First-principles data

According to DFT (r2SCAN), KTbCr2O8 (space group P212121) has an E_f of -2.43 eV/atom. Experimentally, MgZn (phase not stated) has a formation enthalpy of -17.6 kJ/mol. At the DFT (r2SCAN) level, ordered Mg0.5Zn0.5 (space group Cmcm) shows an E_f of -0.10 eV/atom. At the r²SCAN+U+rVV10 level, RbSrCrCl6 (space group P-31c) shows an E_f of -2.04 eV/atom. According to DFT (r2SCAN), BiSc6Se2S3 (space group C2/m) has an E_f of -1.76 eV/atom. According to DFT (r2SCAN), Sc5Rh6In (space group Cmmm) has an E_f of -1.02 eV/atom. According to DFT (r2SCAN), Sc5RuAg4 (space group P4/mmm) has an E_f of -0.36 eV/atom. According to DFT (r2SCAN), Ce3PdPt2InSn2 (space group Amm2) has an E_f of -1.06 eV/atom. At the DFT (r2SCAN) level, ZrIrP (space group P-62m) shows an E_f of -1.19 eV/atom. According to DFT (r2SCAN), V4Mn5Zn (space group P4/mmm) has an E_f of -0.23 eV/atom. According to r²SCAN+U+rVV10, CsCaFe2Cl8 (space group C2/m) has an E_f of -1.67 eV/atom. According to r²SCAN+rVV10, Y2HgI2 (space group R-3m) has an E_f of -1.14 eV/atom. According to DFT (r2SCAN), K3PdHS2O6Cl2 (space group Cmc21) has an E_f of -1.60 eV/atom.